Computed values

[r2SCAN] amorphous InGaZnO4 (cooled at 3 K/ps), In atom (neighbours O at 2.05, 2.07, 2.18, 2.29 and 2.31 Å; nearest metal Ga at 3.11 Å; 2.08 Å from the defect) at an O vacancy holding one H (charge 0; as H on metal; the missing O was bonded to 1 In, 1 Ga and 2 Zn; nearest metals Ga at 2.0 Å, In at 2.1 Å, Zn at 2.1 Å, Ga at 2.9 Å and Zn at 3.3 Å) (remark: not checked against measurements; a learned potential made the glass; this method's Ga and In couplings were 30 to 70% too small in two measured radicals; the isotropic part lacks core polarization; this form is never the stable one in HSE06): A_iso(¹¹⁵In) = 682 MHz, ¹¹⁵In HFCC (smallest-magnitude principal component) = 638 MHz, ¹¹⁵In hyperfine coupling tensor principal component (intermediate in magnitude) = 646 MHz, largest-magnitude eigenvalue of the In-115 hyperfine matrix = 763 MHz